Simulation summary

Task: estimate the r2SCAN result for NdPtGa (space group Pnma).
Answer: electrons per atom (filled shells, Ga 4p) 2.2 and band centre from the Fermi level (filled shells, Ga 4p) -2.75 eV

Q: What does r2SCAN give for Al₂Cu₁₅La₂ (space group R-3m)?
A: The electrons per atom (filled shells, Al 3p) is 2.6 and the band centre from the Fermi level (filled shells, Al 3p) is -3.89 eV.

Q: What does r2SCAN give for Co₂HfSi₂ (space group I4/mmm)?
A: The electrons per atom (filled shells, Hf 5d) is 3.1, the band centre from the Fermi level (filled shells, Hf 5d) is -3.16 eV, the electrons per atom (filled shells, Co 3d) is 8.0, the band centre from the Fermi level (filled shells, Co 3d) is -2.32 eV, the electrons per atom (filled shells, Si 3p) is 3.0 and the band centre from the Fermi level (filled shells, Si 3p) is -4.42 eV.

Q: What does r2SCAN give for lithium gadolinium tetraphosphate (LiGdP₄O₁₂) (space group C2/c)?
A: The electrons per atom (filled shells, Gd 5d) is 1.1, the band centre from the valence band top (filled shells, Gd 5d) is -3.19 eV, the electrons per atom (filled shells, Gd 4f) is 7.0, the band centre from the valence band top (filled shells, Gd 4f) is -1.82 eV, the electrons per atom (filled shells, P 3p) is 1.1 and the band centre from the valence band top (filled shells, P 3p) is -5.40 eV.

Task: estimate the r²SCAN+U+rVV10 result for V₂OF₇ (space group Pc).
Answer: electrons per atom (filled shells, V 3d) 2.7, band centre from the valence band top (filled shells, V 3d) -4.77 eV, electrons per atom (filled shells, O 2p) 4.5, band centre from the valence band top (filled shells, O 2p) -3.68 eV, electrons per atom (filled shells, F 2p) 5.5 and band centre from the valence band top (filled shells, F 2p) -4.20 eV

Q: What does r2SCAN give for GaIr₂TiCa (space group I-4m2)?
A: The electrons per atom (filled shells, Ga 4p) is 2.4 and the band centre from the Fermi level (filled shells, Ga 4p) is -3.60 eV.

Q: What does r2SCAN give for MoBi₁₄O₂₄ (space group P1)?
A: The electrons per atom (filled shells, Bi 6s) is 1.7, the band centre from the valence band top (filled shells, Bi 6s) is -8.00 eV, the electrons per atom (filled shells, Bi 6p) is 1.4, the band centre from the valence band top (filled shells, Bi 6p) is -3.21 eV, the electrons per atom (filled shells, Mo 4d) is 3.5 and the band centre from the valence band top (filled shells, Mo 4d) is -4.58 eV.

Task: estimate the r2SCAN result for AlPdIrHf (space group F-43m).
Answer: electrons per atom (filled shells, Hf 5d) 2.9, band centre from the Fermi level (filled shells, Hf 5d) -3.65 eV, electrons per atom (filled shells, Ir 5d) 8.0, band centre from the Fermi level (filled shells, Ir 5d) -3.38 eV, electrons per atom (filled shells, Pd 4d) 9.2 and band centre from the Fermi level (filled shells, Pd 4d) -4.13 eV